1. a free-standing (-101) film of 8 cation layers cut from monoclinic (P21/c) HfO2, with 1 H2O taken up on each face per 35 Å² cell: one-shot HSE06 on r2SCAN+rVV10 orbitals and geometries (remark: this method missed its lab check; sensitive to the arrangement of H; the k-mesh can miss a band edge) IP (bulk VBM, average of both sides) 7.72 eV